First-principles data

## monoclinic C$_{16}$H$_{14}$BaO$_8$ [C2/c]
r2SCAN+rVV10 shifted to the HSE06 gap results
refractive index at 589 nm (at 48° from c): 1.54
refractive index at 589 nm (along b): 1.83
refractive index at 589 nm (at 37° from a): 1.92

## triclinic C$_{10}$H$_{12}$Br$_4$Cl$_2$CuN$_2$O [P-1]
r2SCAN+rVV10 results
energy above hull: 200 meV/atom
cohesive energy: 4.33 eV/atom
density: 2.43 g/cm³